Computed values

UV₂O₆ (space group P3̄1m), niobium at the vanadium position, 25% Nb substitution / LDA+U / net spin magnetic moment per cell: 8 Bohr magnetons / maximum site-projected spin moment: 1.302 Bohr magnetons
Pb₂CdSnSe₄ (space group R3̄m), neutral lead-on-tin antisite defect, relative to the pure elements, supercell of 32 atoms / DFT (PBEsol) / formation energy E_f: -0.17 eV
Ca4La2As3O2 (space group I4/mmm), neutral H interstitial, 44-atom cell / optB86b-vdW (remark: doubtful) / electronic DOS in a window of about ±0.4 eV centered on the Fermi energy: 0.222 states/eV per atom
Co₃Si (space group Cmcm), (110) slab, t_film = 14.2 Å / DFT (PBEsol) / WF: 4.42 eV